At the r2SCAN level, Cu$_2$MnSn$_3$S$_8$ [R$\bar{3}$m, #166] shows a mean Bader effective charge Q$_B$ of Cu of 0.60 e, a mean Bader effective charge Q$_B$ of Mn of 1.29 e, a mean Bader effective charge Q$_B$ of Sn of 1.66 e and a mean Bader effective charge Q$_B$ of S of -0.93 e. At the r2SCAN level, MgSeF$_6$ [P2$_1$/c, #14] shows a mean Bader effective charge Q$_B$ of Mg of 1.81 e, a mean Bader effective charge Q$_B$ of Se of 2.42 e and a mean Bader effective charge Q$_B$ of F of -0.71 e. At the r2SCAN level, Y$_2$NiGe$_6$ [Cmmm, #65] shows a mean Bader effective charge Q$_B$ of Y of 1.63 e, a mean Bader effective charge Q$_B$ of Ni of -0.37 e and a mean Bader effective charge Q$_B$ of Ge of -0.48 e. According to r2SCAN+rVV10, La$_6$Al$_2$SiSe$_{14}$ [P3, #143] has a mean Bader effective charge Q$_B$ of La of 1.87 e, a mean Bader effective charge Q$_B$ of Al of 2.20 e, a mean Bader effective charge Q$_B$ of Si of 2.26 e and a mean Bader effective charge Q$_B$ of Se of -1.28 e. At the r2SCAN+rVV10 level, La$_8$AsP$_3$Te$_4$ [R$\bar{3}$m, #166] shows a mean Bader effective charge Q$_B$ of La of 1.60 e, a mean Bader effective charge Q$_B$ of As of -1.80 e, a mean Bader effective charge Q$_B$ of P of -1.88 e and a mean Bader effective charge Q$_B$ of Te of -1.34 e. According to r2SCAN, BaSr$_2$In$_2$ [P4/mbm, #127] has a mean Bader effective charge Q$_B$ of Ba of 0.69 e, a mean Bader effective charge Q$_B$ of Sr of 1.27 e and a mean Bader effective charge Q$_B$ of In of -1.61 e. At the r2SCAN level, Li$_3$CeY$_2$S$_6$ [C2/m, #12] shows a mean Bader effective charge Q$_B$ of Li of 0.91 e, a mean Bader effective charge Q$_B$ of Ce of 1.86 e, a mean Bader effective charge Q$_B$ of Y of 2.02 e and a mean Bader effective charge Q$_B$ of S of -1.44 e. According to r2SCAN, V$_3$SiC [Pnma, #62] has a mean Bader effective charge Q$_B$ of V of 1.04 e, a mean Bader effective charge Q$_B$ of Si of -1.35 e and a mean Bader effective charge Q$_B$ of C of -1.77 e. According to r2SCAN, MgMnAlS$_4$ [Imma, #74] has a mean Bader effective charge Q$_B$ of Mg of 1.67 e, a mean Bader effective charge Q$_B$ of Mn of 1.37 e, a mean Bader effective charge Q$_B$ of Al of 2.37 e and a mean Bader effective charge Q$_B$ of S of -1.35 e. At the r2SCAN+rVV10 level, ScUTe$_3$ [Cmcm, #63] shows a mean Bader effective charge Q$_B$ of Sc of 1.67 e, a mean Bader effective charge Q$_B$ of U of 1.69 e and a mean Bader effective charge Q$_B$ of Te of -1.12 e. According to r2SCAN, Ca$_2$Ir$_2$Ge$_2$B [C2/m, #12] has a mean Bader effective charge Q$_B$ of Ca of 1.43 e, a mean Bader effective charge Q$_B$ of Ir of -1.34 e, a mean Bader effective charge Q$_B$ of Ge of -0.18 e and a mean Bader effective charge Q$_B$ of B of 0.19 e. According to r2SCAN, Ba2Ni2Ga [C2/c] has a mean Bader effective charge Q$_B$ of Ba of 1.06 e, a mean Bader effective charge Q$_B$ of Ni of -0.82 e and a mean Bader effective charge Q$_B$ of Ga of -0.47 e. According to r2SCAN, Ag2Te [P212121] has a mean Bader effective charge Q$_B$ of Ag of 0.16 e and a mean Bader effective charge Q$_B$ of Te of -0.33 e. At the r2SCAN+rVV10 level, C$_{11}$H$_9$FN$_2$O$_2$ [P$\bar{1}$, #2] shows a mean Bader effective charge Q$_B$ of C of 0.42 e, a mean Bader effective charge Q$_B$ of H of 0.13 e, a mean Bader effective charge Q$_B$ of O of -1.23 e, a mean Bader effective charge Q$_B$ of N of -1.32 e and a mean Bader effective charge Q$_B$ of F of -0.68 e. According to r2SCAN, PrCo(CN)6 [P63/mmc] has a mean Bader effective charge Q$_B$ of Pr of 2.37 e, a mean Bader effective charge Q$_B$ of Co of 1.02 e, a mean Bader effective charge Q$_B$ of C of 0.94 e and a mean Bader effective charge Q$_B$ of N of -1.51 e. At the r2SCAN+rVV10 level, C$_{11}$H$_5$F$_4$NO [P$\bar{1}$, #2] shows a mean Bader effective charge Q$_B$ of C of 0.37 e, a mean Bader effective charge Q$_B$ of H of 0.25 e, a mean Bader effective charge Q$_B$ of O of -1.26 e, a mean Bader effective charge Q$_B$ of N of -1.34 e and a mean Bader effective charge Q$_B$ of F of -0.67 e. At the r2SCAN level, Eu2H3Br [P-3m1] shows a mean Bader effective charge Q$_B$ of Eu of 1.43 e, a mean Bader effective charge Q$_B$ of H of -0.69 e and a mean Bader effective charge Q$_B$ of Br of -0.81 e. At the r2SCAN level, CaPdAuGe$_2$ [I$\bar{4}$m2, #119] shows a mean Bader effective charge Q$_B$ of Ca of 1.45 e, a mean Bader effective charge Q$_B$ of Pd of -0.53 e, a mean Bader effective charge Q$_B$ of Au of -0.77 e and a mean Bader effective charge Q$_B$ of Ge of -0.07 e. According to r2SCAN, Tb2Au2Sn [P4/mbm] has a mean Bader effective charge Q$_B$ of Tb of 1.65 e, a mean Bader effective charge Q$_B$ of Au of -1.42 e and a mean Bader effective charge Q$_B$ of Sn of -0.46 e. According to r2SCAN, CaMgPt$_2$Ga$_4$ [Amm2, #38] has a mean Bader effective charge Q$_B$ of Ca of 1.37 e, a mean Bader effective charge Q$_B$ of Mg of 1.60 e, a mean Bader effective charge Q$_B$ of Pt of -1.73 e and a mean Bader effective charge Q$_B$ of Ga of 0.12 e. At the r2SCAN level, Zr$_5$Nb$_2$ [I4/mmm, #139] shows a mean Bader effective charge Q$_B$ of Zr of 0.18 e and a mean Bader effective charge Q$_B$ of Nb of -0.43 e. According to r2SCAN, Nb3VIr4 [P2/m] has a mean Bader effective charge Q$_B$ of Nb of 1.24 e, a mean Bader effective charge Q$_B$ of V of 1.19 e and a mean Bader effective charge Q$_B$ of Ir of -1.23 e. At the r2SCAN level, Y$_2$PdN$_2$ [I4/mmm, #139] shows a mean Bader effective charge Q$_B$ of Y of 1.95 e, a mean Bader effective charge Q$_B$ of Pd of -0.39 e and a mean Bader effective charge Q$_B$ of N of -1.75 e. At the r2SCAN+rVV10 level, C$_6$H$_{16}$Cl$_2$CuN$_8$O$_2$S$_2$ [P2$_1$/c, #14] shows a mean Bader effective charge Q$_B$ of Cu of 0.94 e, a mean Bader effective charge Q$_B$ of C of 0.61 e, a mean Bader effective charge Q$_B$ of O of -1.26 e, a mean Bader effective charge Q$_B$ of N of -0.84 e, a mean Bader effective charge Q$_B$ of H of 0.38 e and a mean Bader effective charge Q$_B$ of S of 0.07 e. At the r2SCAN level, Ti$_5$Fe$_7$ [P$\bar{3}$m1, #164] shows a mean Bader effective charge Q$_B$ of Ti of 1.14 e and a mean Bader effective charge Q$_B$ of Fe of -0.81 e. At the r2SCAN level, LaMg$_2$PtIn [I4mm, #107] shows a mean Bader effective charge Q$_B$ of La of 1.53 e, a mean Bader effective charge Q$_B$ of Mg of 1.42 e, a mean Bader effective charge Q$_B$ of Pt of -2.75 e and a mean Bader effective charge Q$_B$ of In of -1.62 e. At the r2SCAN level, CaLa$_2$PdPt$_2$Sn$_3$ [Amm2, #38] shows a mean Bader effective charge Q$_B$ of Ca of 1.39 e, a mean Bader effective charge Q$_B$ of La of 1.51 e, a mean Bader effective charge Q$_B$ of Pd of -0.98 e, a mean Bader effective charge Q$_B$ of Pt of -1.55 e and a mean Bader effective charge Q$_B$ of Sn of -0.11 e. According to r2SCAN, Sc10Sb3As3 [P-62m] has a mean Bader effective charge Q$_B$ of Sc of 1.27 e, a mean Bader effective charge Q$_B$ of Sb of -2.15 e and a mean Bader effective charge Q$_B$ of As of -2.08 e. According to r2SCAN+rVV10, Mg$_3$(PO$_4$)$_2$·8H$_2$O [C2/c, #15] has a mean Bader effective charge Q$_B$ of Mg of 1.78 e, a mean Bader effective charge Q$_B$ of H of 0.64 e, a mean Bader effective charge Q$_B$ of P of 3.87 e and a mean Bader effective charge Q$_B$ of O of -1.45 e. At the r2SCAN+U level, CuAl$_2$O$_4$ [Cm, #8] shows a mean Bader effective charge Q$_B$ of Cu of 1.23 e, a mean Bader effective charge Q$_B$ of Al of 2.58 e and a mean Bader effective charge Q$_B$ of O of -1.60 e. At the r2SCAN+rVV10 level, KNaGe$_2$Cl$_6$ [C2/c, #15] shows a mean Bader effective charge Q$_B$ of K of 0.86 e, a mean Bader effective charge Q$_B$ of Na of 0.90 e, a mean Bader effective charge Q$_B$ of Ge of 1.11 e and a mean Bader effective charge Q$_B$ of Cl of -0.67 e. According to r2SCAN, Ba$_3$Ta$_5$O$_{15}$ [P4/mbm, #127] has a mean Bader effective charge Q$_B$ of Ba of 1.63 e, a mean Bader effective charge Q$_B$ of Ta of 2.97 e and a mean Bader effective charge Q$_B$ of O of -1.32 e.